DFT results

Q: What does PBEsol give for a supported Fe_6 cluster on NH₂- and NH-covered β-Si₃N₄(101̄0) (4.5 and 4.5 per nm², respectively) (most stable configuration found, no reaction with the surface) (remark: the same calculation in r2SCAN+rVV10 missed its lab check; may include a change of the surface itself; rests on an intact structure that is metastable against reacting with the surface)?
A: The −E_form per atom of the adsorbed cluster, relative to isolated adatoms (positive = stable) is 2.39 eV and the E_detach (one atom to an isolated adatom) is 2.74 eV.

Task: estimate the r2SCAN+rVV10 result for an adsorbed palladium cluster of 6 atoms on clean TiC(100) (most stable configuration found, no reaction with the surface) (remark: this method missed its lab check).
Answer: −E_form per atom of the adsorbed cluster, relative to isolated adatoms (positive = stable) 0.47 eV, E_detach (one atom to an isolated adatom) 0.73 eV, cohesive energy per atom of the adsorbed cluster, including its bonding to the surface, vs. free atoms (positive = bound) 4.00 eV, binding energy relative to separate adsorbed clusters of 4 and 2 atoms (positive if bound) 0.81 eV and binding energy relative to separate adsorbed clusters of 3 and 3 atoms (positive if bound) 0.98 eV

Q: What does PBEsol give for a 5-atom In cluster on bare Si(100), with buckled dimers (p(2×2)) (lowest form found, unreacted with the surface) (remark: the same calculation in r2SCAN+rVV10 missed its lab check; a cluster changed between flat and heaped in this method; the flat form isn't level)?
A: The −E_form per atom of the adsorbed cluster, relative to isolated adatoms (positive = stable) is 0.22 eV, the E_detach (one atom to an isolated adatom) is 0.50 eV, the cohesive energy per atom of the adsorbed cluster, including its bonding to the surface, vs. free atoms (positive = bound) is 3.10 eV and the binding energy relative to separate adsorbed clusters of 3 and 2 atoms (positive if bound) is 0.44 eV.

Task: estimate the r2SCAN+rVV10 result for a 4-atom Nb cluster on Ir(111) (lowest form found, unreacted with the surface) (remark: this method missed its lab check).
Answer: −E_form per atom of the adsorbed cluster, relative to isolated adatoms (positive = stable) -0.36 eV, E_detach (one atom to an isolated adatom) -0.38 eV, E/atom above the bulk metal 0.04 eV, cohesive energy per atom of the adsorbed cluster, including its bonding to the surface, vs. free atoms (positive = bound) 6.72 eV and binding energy relative to separate adsorbed clusters of 2 and 2 atoms (positive if bound) -0.38 eV